{"compound": "nitrogen incorporated at one Sc lattice site 2.6 Å beneath the ScSi(010) surface (Sc-terminated)", "system": "axes c < a < b, N relaxes off the site", "method": "BEEF-vdW on rescaled rev-vdW-DF2 geometries", "remark": "the same calculation in rev-vdW-DF2 missed its lab check on pure metals; reference state: run without spin, though it may be magnetic; reference state: metastable, as the impurity lies lower away from the site", "segregation energy relative to the equivalent site 4.8 Å below the surface (negative if this site is favored) [eV]": -0.29}
{"compound": "substitutional Pd at the Co site 3.0 Å below the Co/Si-terminated CoSi(100) surface", "method": "r2SCAN+rVV10 on rescaled rev-vdW-DF2 geometries", "remark": "the same calculation in rev-vdW-DF2 missed its lab check on pure metals; the slab may have a lower magnetic state", "segregation energy relative to the equivalent site 4.3 Å below the surface (negative if this site is favored) [eV]": -0.15}
{"compound": "tungsten (W)", "space_group": "Im-3m, #229", "system": "Ru replacing W at the peak of the γ-surface path for a 1/2[11-1] displacement on (112)", "method": "PBEsol on r2SCAN geometries", "remark": "not checked against measurements", "segregation energy at the site closest to the fault plane (negative = bound) [eV]": -0.939}
{"compound": "elemental silver (Ag)", "space_group": "Fm-3m, #225", "system": "Pt substituting for Ag at the (111) coherent twin boundary", "method": "PBEsol on rescaled r2SCAN geometries (VASP)", "remark": "not checked against measurements", "segregation energy at the site closest to the fault plane (negative = bound) [eV]": 0.024, "minimum segregation energy among sites near the fault, negative if attractive [eV]": 0.012}
{"compound": "titanium (Ti)", "space_group": "P6₃/mmc, #194", "system": "Ir replacing Ti at the peak of the γ-surface path for a 1/3[-12-10] displacement on (10-10)", "method": "r²SCAN", "remark": "not checked against measurements; the reference site may not be converged; this method probably overstates the magnetism", "segregation energy at the site closest to the fault plane (negative = bound) [eV]": -0.429, "minimum segregation energy among sites near the fault, negative if attractive [eV]": -0.666}
{"compound": "silicon carbide (SiC)", "space_group": "F-43m, #216", "system": "S substituting for Si at an intrinsic stacking fault (ISF) on (111), charge state 0", "method": "PBEsol on rescaled r2SCAN geometries (VASP)", "remark": "not checked against measurements; a lower structure may be missing", "segregation energy at the site closest to the fault plane (negative = bound) [eV]": 0.103, "minimum segregation energy among sites near the fault, negative if attractive [eV]": 0.062}
{"compound": "TiN(100) surface with one top-plane N atom replaced by Si", "system": "Si shifts off the site during geometry optimization", "method": "r2SCAN+rVV10 on rescaled rev-vdW-DF2 geometries", "remark": "the same calculation in rev-vdW-DF2 missed its lab check on pure metals; reference state: run without spin, though it may be magnetic", "segregation energy relative to the equivalent site 4.3 Å below the surface (negative if this site is favored) [eV]": -4.55}
{"compound": "carbon (C)", "space_group": "Fd-3m, #227", "system": "sodium interstitial at an intrinsic-type stacking fault with (111) fault plane, charge state +1", "method": "PBEsol on rescaled r2SCAN geometries (VASP)", "remark": "not checked against measurements", "segregation energy at the lowest-energy site in the fault (negative = bound) [eV]": -3.046}
{"compound": "boron phosphide (BP)", "space_group": "F-43m, #216", "system": "P vacancy at the coherent (111) twin boundary, rotational twin, charge state +1", "method": "r2SCAN (VASP)", "remark": "not checked against measurements; uncertain by about 0.005 eV from the potential step across the fault", "dopant segregation energy at the site closest to the fault plane, taken from the side of the polar fault with the lower dopant energy, negative values meaning segregation is favored [eV]": 0.147, "dopant segregation energy at the most favorable site near the fault, taken from the side of the polar fault with the lower dopant energy, negative values meaning segregation is favored [eV]": 0.013}
{"compound": "Si substituting for one Ni atom at a depth of 1.4 Å in Al-terminated NiAl(100)", "method": "rev-vdW-DF2", "remark": "this method missed its lab check on pure metals; metastable, as the impurity lies over 1 eV lower away from the site", "segregation energy relative to the equivalent site 4.3 Å below the surface (negative if this site is favored) [eV]": -0.32}
{"compound": "silicon (Si)", "space_group": "Fd-3m, #227", "system": "N substituting for Si at the (111) coherent twin boundary, defect charge 0, associated charge carrier included, high-doping limit", "method": "HSE06 on r2SCAN geometries", "remark": "not checked against measurements", "segregation energy at the site closest to the fault plane (negative = bound) [eV]": 0.003, "minimum segregation energy among sites near the fault, negative if attractive [eV]": -0.070}
{"compound": "HfN", "space_group": "Fm-3m", "system": "Si on N's site at the coherent twin boundary through the cations on (111)", "method": "r²SCAN", "remark": "not checked against measurements; the reference site may not be converged", "segregation energy at the site closest to the fault plane (negative = bound) [eV]": -0.366, "change in fault energy per 1% of sites, estimated for a dilute random solid solution [mJ/m²]": -1.1}
{"compound": "platinum (Pt)", "space_group": "Fm-3m, #225", "system": "As replacing Pt at the peak of the γ-surface path for a 1/6[11-2] displacement on (111)", "method": "RPBE on r2SCAN geometries", "remark": "not checked against measurements", "segregation energy at the site closest to the fault plane (negative = bound) [eV]": -0.159}
{"compound": "gold (Au)", "space_group": "Fm-3m, #225", "system": "P substituting for Au at an intrinsic stacking fault (ISF) on (111)", "method": "PBEsol on rescaled r2SCAN geometries (VASP)", "remark": "not checked against measurements; a lower structure may be missing", "segregation energy at the site closest to the fault plane (negative = bound) [eV]": -0.057}
{"compound": "N-terminated ε-TaN(10-11) with one Ta atom 0.6 Å below the surface replaced by Rh", "method": "BEEF-vdW on rescaled rev-vdW-DF2 geometries", "remark": "the same calculation in rev-vdW-DF2 missed its lab check on pure metals; reference state: metastable, as a structure with a displaced host atom lies lower", "segregation energy relative to the equivalent site 3.7 Å below the surface (negative if this site is favored) [eV]": -2.80}
{"compound": "indium(III) arsenide (InAs)", "space_group": "F-43m, #216", "system": "Fe substituting for In at an intrinsic stacking fault (ISF) on (111), charge state 0", "method": "r2SCAN (VASP)", "remark": "not checked against measurements", "segregation energy at the site closest to the fault plane (negative = bound) [eV]": -0.007, "minimum segregation energy among sites near the fault, negative if attractive [eV]": -0.011, "change in the fault energy per 1% of sites (of the In sites, estimated for a dilute random solution) [mJ/m²]": -0.5}
{"compound": "Rh in place of one Si atom 0.6 Å below the Ni-terminated δ-Ni2Si(100) surface", "system": "axes b < a < c", "method": "rev-vdW-DF2", "remark": "this method missed its lab check on pure metals", "segregation energy relative to the equivalent site 3.5 Å below the surface (negative if this site is favored) [eV]": -0.18}